Task: estimate the r²SCAN+rVV10 result for a gain peak (mostly the rock of CH3 bonded to O) in the infrared difference spectrum (after less before, reacting groups only, field normal to the surface, 20 cm-1 line width) of the step O-H* + Hf(MeCp)2Me(OMe) → O-Hf(MeCp)Me(OMe)* + MeCpH on α-cristobalite SiO₂(101) surface with 4.9 single silanol groups per nm² (computational cell 1.6 nm² in area) (remark: not checked against measurements; the product may have lower forms).
Answer: height-matched single-line IR intensity gained per simulation cell 3.6 km/mol

Q: What does r²SCAN+rVV10 give for a gain peak (mostly the C-H stretch of CH3 bonded to N; the 2nd highest in wavenumber of 3 such) in the infrared difference spectrum (after less before, reacting groups only, field normal to the surface, 20 cm-1 line width) of the step SiMe3* → SiMe2* + Me* (earlier: SiMe3(NMe2) dissociates at its bond to NMe2) on bare Ru(0001) (1.0 nm² cell) (remark: not checked against measurements; the product may have lower forms)?
A: The height-matched single-line IR intensity gained per simulation cell is 1.8 km/mol.

Q: What does r²SCAN+rVV10 give for a gain peak (mostly the symmetric B-H stretch of BH2 bonded to Si) in the infrared difference spectrum (after less before, reacting groups only, field normal to the surface, 20 cm-1 line width) of the step BH3(g) → BH2* + H* (at an adatom and the nearest rest atom (bare Si and bare Si)) on clean Si(111)-(2×2) adatom surface (computational cell 1.5 nm² in area) (remark: not checked against measurements; the product may have lower forms)?
A: The height-matched single-line IR intensity gained per simulation cell is 22 km/mol.

Task: estimate the r²SCAN+rVV10 result for a gain peak (mostly the symmetric stretch of H bonded to B and Si) in the infrared difference spectrum (after less before, reacting groups only, field normal to the surface, 20 cm-1 line width) of the step B2H6(g) → BH3* + BH3(g) (at the two atoms of one dimer (bare Si and bare Si)) on (001)-oriented Si₀.₂₅Ge₀.₇₅ (2×1 surface, H-capped apart from the active site) (computational cell 2.5 nm² in area) (remark: not checked against measurements; the product may have lower forms).
Answer: height-matched single-line IR intensity gained per simulation cell 5.6 km/mol

Q: What does r²SCAN+rVV10 give for a gain peak (mostly the bend of CH bonded to two C and Ru; the 3rd highest in wavenumber of 3 such) in the infrared difference spectrum (after less before, reacting groups only, field normal to the surface, 20 cm-1 line width) of the step RuCp2 → C10H9Ru* + H* (RuCp2 dissociates at a C-H bond of a ring) on Ir(111), with a quarter layer of O in fcc hollows (2×2) (1.0 nm² cell) (remark: not checked against measurements; the product may have lower forms)?
A: The height-matched single-line IR intensity gained per simulation cell is 1.7 km/mol.